DFT results

Task: estimate the a mean-field microkinetic model on r2SCAN+rVV10//rev-vdW-DF2 (worse than guessing on published processes) result for AB-type thermal ALD of NiAl on the Al/Ni-terminated (110) face of NiAl (A = CpNi(allyl), B = Al(C$_2$H$_5$)$_3$) (doses: 10 Pa for 2 s then 100 Pa for 10 s, with 5 s purges) (remark: this model missed its lab check; the model has no sink for the precursor's carbon, so any that stays limits growth; no growth of NiAl, with solid C favoured; that may be false, as this functional puts deposition too far uphill).
Answer: net Al loading per cycle at T = 200 °C 0.00 atoms/nm² and net Ni loading per cycle at T = 200 °C 0.00 atoms/nm²

Q: What does DFT-PBEsol give for a Sn dopant on a Si site in C11b molybdenum disilicide (remark: not checked against measurements)?
A: The change in defect formation energy at -1.5% volumetric strain under hydrostatic deformation is 188 meV, the change in defect formation energy at +1.5% volumetric strain under hydrostatic deformation is -181 meV, the change in defect formation energy at -2% biaxial strain in the (001) plane is 365 meV, the change in defect formation energy at +2% biaxial strain in the (001) plane is -328 meV, the change in defect formation energy at -1% strain under uniaxial stress along [100] is 64 meV and the change in defect formation energy at +1% strain under uniaxial stress along [100] is -64 meV.

Q: What does LDA on r2SCAN+rVV10 geometries give for an unsupported 6-cation-layer HfO$_2$ (100) slab cleaved from the monoclinic P21/c phase (after adsorption of 2 H$_2$O per 27 Å² on each of the two surfaces) (remark: not checked against measurements)?
A: The relative energy (references: bulk monoclinic P21/c and free H$_2$O, 0 K) is -155.6 meV per cation.

Q: What does HSE06 ΔSCF on r2SCAN geometries give for an In atom (with a share of the trapped electrons; neighbours O at 2.18, 2.32 and 2.46 Å; nearest metal Zn at 3.08 Å; 2.35 Å from the defect) at an O vacancy holding two H (charge 0; as one H on metal and a hydroxyl; the missing O was bonded to 3 In; nearest metals In at 2.0 Å, In at 2.1 Å, In at 2.3 Å, Zn at 3.0 Å and Zn at 3.2 Å) in non-crystalline InGaZnO$_4$ (remark: not checked against measurements; a learned potential made the glass; it may ionize in a larger cell; includes a lasting rearrangement of the glass)?
A: The E$_B$(In 3d) − ⟨E$_B$(In 3d, defect-free film)⟩ is -1.01 eV.

Q: What does r2SCAN+rVV10 give for a NiAl(001)/BaTiO$_3$(001)/NiAl(001) capacitor (P4mm film, Ni-terminated electrodes) under short-circuit boundary conditions (17-cation-layer film, BaO termination, CsCl-structured NiAl strained to the film lattice, abrupt monodomain model, polarization pointing from the first layer to the last) (remark: not checked against measurements)?
A: The g(E$_F$) for cation layer 7 is 1.9e-06 per eV per cation, the g(E$_F$) for cation layer 8 is 2.1e-05 per eV per cation, the g(E$_F$) for cation layer 9 is 1.8e-07 per eV per cation, the g(E$_F$) for cation layer 10 is 1e-05 per eV per cation, the g(E$_F$) for cation layer 11 is 1.8e-07 per eV per cation and the g(E$_F$) for cation layer 12 is 8e-05 per eV per cation.

Q: What does transition-state theory on HSE06-D3(BJ)//r2SCAN+rVV10 give for the reaction O-H* + MoCl5 → O-MoCl4* + HCl at a full inhibitor layer of tris(dimethylamino)(methyl)silane (bound by SiMe(NMe2)3 + H* → SiC5H15N2* + C2H7N; 1.4 per nm²) on OH-terminated amorphous SiO$_2$ (4.1 OH nm⁻²) (1.45 nm² supercell, gas pressure 10 Pa) (remark: not checked against measurements; from a constrained structure, not a true saddle; its electronic state is in doubt; one patch of a glass that a learned potential made; the adsorbed precursor is ionized, so this holds only at about one per cell; the slab has a lower form; with estimated vibrations)?
A: The common logarithm of the net per-site reaction rate in s⁻¹ at 250 °C, competition from other reactions ignored is 0.3, the common logarithm of the net per-site reaction rate in s⁻¹ at 400 °C, competition from other reactions ignored is 0.1 and the common logarithm of the net per-site reaction rate in s⁻¹ at 550 °C, competition from other reactions ignored is 0.0.

Q: What does B3LYP-D4/C-PCM give for the fifth intermediate in the aqueous cleavage of the Si-N bond of Si(NH2)3-NH2 (a cluster model of silicon nitride) by water (helped by H2PO4⁻) (3 further explicit waters, etchant at 1 mol/L, associative path; at this point: adduct)?
A: The interatomic distance r(Si-N) for the bond to the departing group is 1.844 angstrom.

Task: estimate the harmonic transition-state theory on optB88-vdW//rev-vdW-DF2 result for dissociation of adsorbed PF$_3$ into adsorbed PF$_2$ and an adsorbed F atom on Si-terminated IrSi(011) (axes b < a < c) (remark: the same calculation in rev-vdW-DF2 missed its lab check on barriers).
Answer: base-10 logarithm of the forward reaction rate constant in s⁻¹ at 200 °C 8.3, base-10 logarithm of the forward reaction rate constant in s⁻¹ at 300 °C 8.9, base-10 logarithm of the forward reaction rate constant in s⁻¹ at 400 °C 9.4, common logarithm of the rate constant of the back reaction in s⁻¹ per site, at 300 °C and unit coverages -1.2 and log10 of the reactive sticking coefficient at 300 °C 0.0